First-principles data

Calculations on trigonal Hg2Mg2SeTe3 [P3m1, trigonal] with PET-OMat-S (machine-learned potential) yield an energy of formation of -0.52 eV/atom.

With DFT-LDA, we obtain for Sc2NbB6 [P6/mmm] (remark: doubtful: it includes the strain energy of another functional's geometry) an energy of formation of -0.97 eV/atom.

Calculations on trigonal CaPb2Te3 [P-3m1, trigonal] with PET-OMAD-S (machine-learned potential) yield an energy of formation of -0.78 eV/atom.

Calculations on InAl2BAs4 [Cm] with MACE-MPA-0 (machine-learned potential) yield an energy of formation of -0.11 eV/atom.

Calculations on rhombohedral La3Au3Bi2AsH3 [R3, rhombohedral] with PET-MAD-S 1.6 (machine-learned potential) yield an energy of formation of -0.73 eV/atom.

With r2SCAN meta-GGA, we obtain for tetragonal ScMnSi [P4/nmm, tetragonal] an energy of formation of -0.66 eV/atom.

With HSE06 hybrid DFT, we obtain for tetragonal Sc8Fe2InGa5 [I4/mmm, tetragonal] (remark: doubtful: it includes the strain energy of another functional's geometry) an energy of formation of -0.43 eV/atom.

Calculations on rhombohedral In4B3As7 [R3m, rhombohedral] with r2SCAN meta-GGA yield an energy of formation of 0.12 eV/atom.

Calculations on Ag4Cd2SiGeSe4Te4 [C2] with HSE06 hybrid DFT yield an energy of formation of -0.36 eV/atom.

With r2SCAN meta-GGA, we obtain for cubic HfNi4Zn [F-43m, cubic] an energy of formation of -0.41 eV/atom.

With AM05, we obtain for orthorhombic Y2ZnIn [Amm2, orthorhombic] (remark: doubtful: it includes the strain energy of another functional's geometry) an energy of formation of -0.39 eV/atom.

With DFT (PBEsol), we obtain for trigonal TaNbW2Co8 [P3m1, trigonal] an energy of formation of -0.13 eV/atom.